indium bismuth telluride In5Bi2Te [Cm] by r2SCAN+rVV10 → enthalpy of formation -0.1 eV/atom
Pd-Au compound Pd2Au3 [Cmcm] by r2SCAN meta-GGA → enthalpy of formation -0.1 eV/atom
Ga2SiTe [I-42d] by HSE06 hybrid DFT → theoretical minimum direct band gap 1.55 eV
Ba3Ag3Cd2 [Cmcm] by r2SCAN meta-GGA → theoretical band-gap energy 0.0 eV
ordered Hg0.25Cd0.75Te [P-43m] by r2SCANh → theoretical band-gap energy 1.2 eV [experiment: Hg0.25Cd0.75Te (alloy, F-43m): optical gap 1.15 eV (film, electrodeposited as x = 0.72, annealed at 300 C with Hg loss, optical absorption)]
zinc indium gallium oxide Zn3InGaO6 [R3m] by r2SCAN meta-GGA → mass density 6.11 g/cm3, decomposition energy (negative if stable) 15 meV atom⁻¹, cohesive energy 4.19 eV/atom
AgCu3Ga4Te8 [P1] by r2SCAN+rVV10 → magnetic moment 0.0 μ_B/atom
HgTe [F-43m] by r2SCAN meta-GGA → mass density 7.68 g/cm3, decomposition energy (negative if stable) -194 meV atom⁻¹, cohesive energy 1.57 eV/atom, density of states at the Fermi level 0.01 per eV per atom [experiment: density 8.21 g/cm³ (zincblende), cohesive energy 1.64 eV per atom]
calcium magnesium zinc arsenide CaMg7Zn16As16 [C2/m] by r2SCANh → theoretical band-gap energy 1.0 eV
cesium mercury selenide Cs2Hg3Se4 [Ibam] by r2SCAN+rVV10, with faces that a learned potential relaxed and DFT didn't → nanoparticle formation energy ΔEf at a size of 5 nm, using slab models relaxed only with a machine-learned interatomic potential -0.676 eV/atom
rubidium copper tantalum telluride Rb2CuTaTe4 [Fddd] by r2SCAN+rVV10 → average volume per atom 36 A^3/atom
mercury zinc selenide HgZn2Se3 [Cc] by r2SCAN meta-GGA → mass density 6.35 g/cm3, decomposition energy (negative if stable) 11 meV atom⁻¹, cohesive energy 2.48 eV/atom
indium vanadium oxide InV3O9 [P21/m] by a search for surface states (r2SCAN) (remark: the crystal distorts in a learned potential) → theoretical extent of unoccupied surface states into the band gap 0.00 eV, theoretical intrusion of filled surface bands into the bulk gap 0.06 eV, theoretical portion of the bandgap spanned by surface states 0.06 eV
Nb2OF8 [P2/c] by HSE06 hybrid DFT → theoretical minimum direct band gap 6.42 eV, theoretical fundamental gap including spin–orbit effects 6.37 eV
lithium yttrium sulfide LiYS2 [R-3m] by r2SCAN+rVV10 → enthalpy of formation -2.1 eV/atom
KSi2N3 [Cmc21] by r2SCAN meta-GGA → enthalpy of formation -1.1 eV/atom
Ni5O6 [C2/m], (10-1) surface by r2SCAN meta-GGA → meta-GGA (r2SCAN) adsorption energy for *H -0.91 eV, meta-GGA (r2SCAN) adsorption energy for *S 0.91 eV, r2SCAN adsorption energy of H relative to that of S -1.82 eV
A15 trivanadium silicide(210) surface [Pm-3n] by RPBE (remark: on (210), with the saddle 1.91 eV below the gas) → RPBE energy barrier for dissociative chemisorption of N2(g) 0.00 eV
sodium calcium tantalum oxide NaCaTa2O6 [Cmmm] by r2SCAN meta-GGA → enthalpy of formation -3.0 eV/atom
B2 PdAl [Pm-3m] by r2SCAN meta-GGA → average volume per atom 14 A^3/atom
lanthanum copper zinc arsenide LaCuZnAs2 [P3m1] by r2SCAN+rVV10 → magnetic moment 0.0 μ_B/atom
MgCd2Te3 [Cc] by r2SCANh → theoretical band-gap energy 2.3 eV
ordered Cd0.2Zn0.8Te0.8Se0.2 [Imm2], point defect Cr_{Zn} by r2SCAN+rVV10, against HSE06's band edges → defect donor level below the conduction band edge 1.65 eV, acceptor level position above Ev 1.35 eV, ionisation energy of the defect's deepest level with respect to the closer band edge 0.68 eV
iron germanide Fe13Ge3 [Pm-3m], (110) slab, slab: large by RPBE → H adsorption energy (RPBE) -0.68 eV, N adsorption energy (RPBE) -1.01 eV, difference in energy of adsorption (H minus N) at the GGA-RPBE level 0.331 eV
InAsO3 [Pnma] by r2SCAN meta-GGA → mass density 6.30 g/cm3, decomposition energy (negative if stable) 43 meV atom⁻¹, cohesive energy 4.27 eV/atom
YSeI [Pmmn] by r2SCAN+rVV10 → magnetic moment 0.0 μ_B/atom
Mg4CdSe5 [Cmc21], (110) surface by r2SCAN+rVV10 → surface formation energy 0.6 J/m^2
lithium copper germanide Li2CuGe [F-43m] by r2SCAN+rVV10 → average volume per atom 13 A^3/atom
ordered BeSnAs0.5P1.5 [C2], point defect Ge_{P} by r2SCAN, against HSE06's band edges → acceptor level position above Ev 0.27 eV, ionisation energy of the defect's deepest level with respect to the closer band edge 0.27 eV
HfTaN [P4/nmm], pair: Hf Ta by a learned potential → minimum MLIP antisite pair formation energy (cells relaxed with the MLIP, not with DFT) 1.72 eV, lowest alternative site-ordering energy with the crystal as zero, by MLIP on cells optimised with the MLIP and not DFT (smallest cells, or any cell when clearly below zero) 234 meV atom⁻¹
ZrBe16Ge15As32 [P-4] by r2SCAN meta-GGA → mass density 4.84 g/cm3, decomposition energy (negative if stable) 31 meV atom⁻¹, cohesive energy 3.63 eV/atom
Nb2Tc [I4/mmm] by r2SCAN meta-GGA → average volume per atom 17 A^3/atom